First-principles data

Compound  Case  Theory  Remark  Result
4H-SiC  carbon-on-silicon antisite complexed with a silicon-on-carbon antisite, in its lowest form at each charge  DD-r²SCAN  not checked against measurements  transition level above valence band (+1/0) 0.60 eV; pressure coefficient of the transition level's height above the valence band (+1/0) 6 meV/GPa; pressure coefficient of the transition level's depth below the conduction band (+1/0) -3 meV/GPa
P42/nmc-phase HfO$_2$ whose cation sites are 6.25% Lu and whose O sites are 1.56% vacant, the vacancies compensating the dopant  clamped to the polar phase's (001) plane at -2% biaxial strain, in its own lowest orientation, one quasi-random Hf30Lu2O63 cell  r²SCAN+rVV10  -  effective coordination number of Lu 7.7; mean bond length of Lu 2.268 Å; effective coordination number of Hf 6.8; mean bond length of Hf 2.132 Å; effective coordination number of O 3.5; mean bond length of O 2.140 Å